Calculated properties

Formula; System; Theory; Remark; Result
α-cristobalite SiO2(101) surface with 4.9 single silanol groups/nm²; reaction O-H* + POCl3 → O-POCl2* + HCl (first ligand exchange), 1.63 nm² surface cell; rev-vdW-DF2//r2SCAN+rVV10; r2SCAN+rVV10 missed its lab check on barriers; "reaction barrier with respect to the adsorbed initial state 1.50 eV; transition-state energy relative to the separated reactants 0.90 eV; transition-state energy relative to the adsorbed products 1.97 eV"
bare (0001)-oriented α-Al2O3 substrate; reaction BCl3 → BCl2* + Cl* (dissociative adsorption), surface cell area 1.37 nm²; RPBE//r2SCAN+rVV10; r2SCAN+rVV10 missed its lab check on barriers; "energy barrier measured from the adsorbed state 0.02 eV; transition-state energy relative to the separated reactants -0.95 eV"
Si0.5Ge0.5(100)-(2×1), with one F on each dimer atom; etch step (*Ge)(*Si)(*SiF)GeF + F(g) → (*Ge)(*Si)GeF2 + *SiF• (F• breaking the Ge-Si dimer bond, from the Ge side), at a site where one Ge atom starts bonded to F at 1.74, Si at 2.40, Si at 2.47, Ge at 2.44 Å, 1.22 nm² cell; RPBE//r2SCAN+rVV10; "r2SCAN+rVV10 missed its lab check on barriers; a barrierless path may exist; a lower path may exist; any barrier to the etchant's arrival is left out; its electronic state is in doubt; one random arrangement of the alloy; semilocal DFT tends to lower or remove radicals' barriers; the saddle covers only a later part of the step"; "energy barrier from the start of the reaction path 0.31 eV; transition-state energy relative to the separated reactants -2.55 eV"
(10-10) face of beta-Si3N4 carrying 4.5 NH2 and 4.5 NH groups per square nanometer; etch step (*N)3SiF + HCl(g) → (*N)2SiClF + *NH (HCl breaking the Si-N back bond), 1.32 nm² supercell; HSE06-D3(BJ)//r2SCAN+rVV10 with a CCSD(T) cluster correction; "r2SCAN+rVV10 missed its lab check on barriers; a higher saddle may lie on the way; a proton is already shared or passed in the adsorbed state"; activation energy Ea with respect to the adsorbed reactant state 2.29 eV
ZnSnO3 (amorphous); reaction Sn-O + NH3 → Sn-NH2 + H-O of one molecule with one Sn-O bond, at a representative 2.06 Å Sn–O bond, with the attacked Sn coordinated by 6 O, and the leaving O by 2 Zn and 2 Sn at 91°, 98° and 104° to that bond; rev-vdW-DF2 on r2SCAN+rVV10 geometries; "barely checked against measurements; a learned potential made the glass; other bonds change too; probably about 0.2 eV too low, to judge by coupled cluster on molecules; the search is unsure in glasses with a metal; includes the molecule's move from another atom, where it may react more easily; the attacked bond doesn't fully break"; ETS − E(lowest state of the molecule beside the bond) 0.63 eV
Ge(111) with a single hydrogen atom chemisorbed on each first-layer germanium atom; etch step (*Ge)3GeH + I(g) → (*Ge)3Ge• + HI(g) (I• taking H), 1.25 nm² supercell; HSE06-D3(BJ)//r2SCAN+rVV10 with a CCSD(T) cluster correction; "this method missed its lab check on barriers; a barrierless path may exist; a lower path may exist; its electronic state is in doubt; no saddle was found; semilocal DFT tends to lower or remove radicals' barriers"; activation energy Ea with respect to the adsorbed reactant state 0.29 eV
hydrogen-passivated Si(100)-2×1 surface with one H bonded to each dimer Si atom; reaction Si-H* + Sn(iPr)(NMe2)3 → Si-Sn(iPr)(NMe2)2* + HNMe2 (ligand exchange on a hydrogen-ended surface), 1.18 nm² surface cell; r2SCAN+rVV10; not checked against measurements; "reaction barrier with respect to the adsorbed initial state 0.34 eV; transition-state energy relative to the separated reactants -0.33 eV; transition-state energy relative to the adsorbed products 0.30 eV"
NH-terminated TiN(111) with NH at every N site of the next layer; reaction N-H* + GaMe3 → N-GaMe2* + CH4 (first ligand exchange), surface cell area 0.93 nm²; r2SCAN+rVV10; this method missed its lab check on barriers; "energy barrier measured from the adsorbed state 0.99 eV; transition-state energy relative to the separated reactants 0.38 eV; barrier for the back reaction of the adsorbed products 1.74 eV; Ea,overall incl. desorption (largest energy increase from any state to a later one) 0.99 eV"
hydroxylated m-HfO2(-111) with 2.3 terminal and 2.3 bridging OH per nm²; reaction OH* + MeOH → OMe* + H2O (surface group's replacement), 1.31 nm² surface cell; HSE06-D3(BJ)//r2SCAN+rVV10; "not checked against measurements; the barrier may be largely the molecule's release from another site"; "reaction barrier with respect to the adsorbed initial state 0.43 eV; transition-state energy relative to the separated reactants -0.97 eV; transition-state energy relative to the adsorbed products 0.05 eV; overall ΔE‡ including the desorption step (greatest rise from any state to any that follows it) 1.41 eV"
InAs(001)-β2(2×4), clean; reaction PH2C(CH3)3(g) → PHC(CH3)3* + H* (dissociative adsorption) at the two atoms of one dimer (bare As and bare As), upper dimer, 2.96 nm² supercell; rev-vdW-DF2//r2SCAN+rVV10; "r2SCAN+rVV10 missed its lab check on barriers; the adsorbed state is at another site"; energy barrier measured from the adsorbed state 1.65 eV
otherwise clean GaAs(001)-β2(2×4); "reaction AsH3(g) + CH3* → AsH2* + CH4(g) (exchange with a surface group; the molecule's H atom bonds to the surface group's C atom, and the rest of the molecule stays on the surface) at a surface Ga atom at the trench's edge, a neighbouring As bears H, 2.55 nm² cell"; rev-vdW-DF2//r2SCAN+rVV10; not checked against measurements; "energy barrier measured from the adsorbed state 1.15 eV; transition-state energy relative to the separated reactants 0.69 eV; Ea,overall incl. desorption (largest energy increase from any state to a later one) 1.15 eV"
H-passivated GaN(0001), except at the reaction site; "reaction Zn(C2H5)2(g) + NH2* → NH(ZnC2H5)* + C2H6(g) (exchange with a surface group; the two bonds swap partners) at a surface Ga atom, θ(H) = 3/4, H adsorbed on a neighbouring Ga atom, in-plane cell area 1.05 nm²"; rev-vdW-DF2//r2SCAN+rVV10; "not checked against measurements; a barrierless path may exist; a higher saddle may lie on the way; the saddle covers only a later part of the step; the surface rearranged as it relaxed"; "energy barrier measured from the start of the path 1.51 eV; transition-state energy relative to the separated reactants -0.55 eV; Ea,overall incl. desorption (largest energy increase from any state to a later one) 1.51 eV"
otherwise H-covered 3C-SiC(001)-2×1; reaction SiCl4(g) → SiCl3* + Cl* (dissociative adsorption) at the two atoms of one dimer (bare Si and bare Si), surface cell area 1.52 nm²; RPBE//r2SCAN+rVV10; r2SCAN+rVV10 missed its lab check on barriers; "energy barrier measured from the adsorbed state 0.34 eV; transition-state energy relative to the separated reactants 0.69 eV; reverse barrier height Eb,rev 2.16 eV; ΔE‡_overall, largest rise from any state to a subsequent one 0.69 eV"
amorphous HfAl2O5; reaction Hf-O + NH3 → Hf-NH2 + H-O of one molecule with one Hf-O bond, at one 1.96 Å bond picked for a low product, with the attacked Hf bonded to 6 O, and the leaving O to 2 Hf at an angle of 139° to the bond; r2SCAN on r2SCAN+rVV10 geometries; "barely checked against measurements; a learned potential made the glass; other bonds change too; probably about 0.2 eV too low, to judge by coupled cluster on molecules; the search is unsure in glasses with a metal; includes the molecule's move from another atom, where it may react more easily; leaves out any barrier to the bond's final parting"; ETS − E(lowest state of the molecule beside the bond) 1.01 eV
CaMgSi2O6 (amorphous); reaction Ca-O + NH3 → Ca-NH2 + H-O of one molecule with one Ca-O bond, representative site with a 2.36 Å Ca–O bond, target Ca bound to 6 O, leaving O bound to 1 Si, 1 Mg and 1 Ca inclined at 104° and 129° to the bond; rev-vdW-DF2 on r2SCAN+rVV10 geometries; "barely checked against measurements; a learned potential made the glass; other bonds change too; probably about 0.2 eV too low, to judge by coupled cluster on molecules; the search is unsure in glasses with a metal; includes the molecule's move from another atom, where it may react more easily; the attacked bond doesn't fully break"; ETS − E(lowest state of the molecule beside the bond) 2.33 eV
MgCl2(10-14); ligand transfer Cl* + CH3COOH → CH3COO* + HCl, which hands CH3COO to a top Mg atom (originally bonded to 5 Cl), 1.56 nm² cell; r2SCAN+rVV10; this method missed its lab check on barriers; "energy barrier from the adsorbed state 0.79 eV; transition-state energy relative to the separated reactants -0.37 eV; ETS − E_products(ads) 0.01 eV; Ea,overall (largest rise from any state to a later one, incl. desorption) 1.16 eV"